DFT results

GdInO3 [P-3m1] (2 + 2 superlattice) was studied in DFT (PBEsol), where its net magnetic moment equals 1.40 μB/atom.